Computed values

angelellite (Fe4As2O11) (space group P-1), Sn substituting for Fe (site 2 of 2), 1 in 8
functional: GGA-PBEsol
remark: not the ground state
DOS within ~0.4 eV of EF: 0.429 states/eV per atom
spin polarisation in the vicinity of the Fermi level: -75.64 %
total spin moment ms of the cell: 30 Bohr magnetons
maximum site-projected spin moment: 3.765 Bohr magnetons

δ′-Ti2N (space group I41/amd), Rh substituting for Ti, 1 in 20
functional: r2SCAN+D3(BJ)-ATM
DOS within ~0.4 eV of EF: 0.545 states/eV per atom

trigonal LaSc2NO2 (space group No. 164), neutral Sc monovacancy, 24-atom supercell
functional: HSE
DOS within ~0.4 eV of EF: 0.154 states/eV per atom

TiNb3C2N2 (space group I4/mmm), Hf substituting for Nb (next to 2 C and 4 N), 1 in 12
functional: GGA-PBEsol
DOS within ~0.4 eV of EF: 0.394 states/eV per atom

triclinic Hf2VS3Se3 (space group No. 1), neutral S on the Hf site (next to 4 S and 2 Se), 36-atom supercell
functional: rVV10
DOS within ~0.4 eV of EF: 0.325 states/eV per atom
spin polarisation in the vicinity of the Fermi level: 72.19 %
total spin moment ms of the cell: 4.023 Bohr magnetons
maximum site-projected spin moment: 1.164 Bohr magnetons

LaYAgZn (space group P4mm), neutral Y vacancy, 32-atom cell
functional: GGA-PBEsol
DOS within ~0.4 eV of EF: 0.906 states/eV per atom

LaAuAs (space group P63/mmc), Pt substituting for Au, 1 in 8
functional: DFT-LDA
DOS within ~0.4 eV of EF: 0.651 states/eV per atom

Sc6SnSe5 (space group C2/m), neutral Se vacancy (site 1 of 3), 36-atom cell
functional: GGA-PBEsol
DOS within ~0.4 eV of EF: 0.522 states/eV per atom

tetragonal TiV5Sn2 (space group No. 115), substitutional Ta on the Ti site, on 1 of 4 sublattice sites
functional: rMS-RPBEl
DOS within ~0.4 eV of EF: 1.310 states/eV per atom

monoclinic YPd3Au4 (space group No. 12), neutral Y self-interstitial, 32-atom supercell
functional: GGA-PBEsol
remark: doubtful: a label or description may not fit the structure that was computed
DOS within ~0.4 eV of EF: 0.398 states/eV per atom

cubic perovskite ScRh3B, neutral B monovacancy, 35-atom supercell
functional: GGA-PBEsol
DOS within ~0.4 eV of EF: 0.633 states/eV per atom

tetragonal FeGe2 (space group No. 140), substitutional Sn on the Fe site, on 1 of 8 sublattice sites
functional: r²SCAN
DOS within ~0.4 eV of EF: 0.420 states/eV per atom
spin polarisation in the vicinity of the Fermi level: 0.14 %
total spin moment ms of the cell: 12.8 Bohr magnetons
maximum site-projected spin moment: 2.444 Bohr magnetons